Calculated properties

When attack by H2O2, with retention of its O–O bond, that ruptures the In–O bond of an InF2(H2O)-OIn(OH)2(H2O) cluster representing In2O3 in aqueous medium (3 further explicit waters, etchant at 1 mol/L, a path on which the metal first binds the new group) is calculated with PBE0-D3(BJ)/SMD//B3LYP-D4 (remark: this method missed its lab check; a structure keeps a stray imaginary mode; includes the metal's uptake of water; the metal may hold too few waters; forms with a further bridge, which can be much lower, were left out), the ΔG‡ for In-O bond cleavage via TS3 measured from the separated reactants at 25 °C is -10.4 kJ/mol.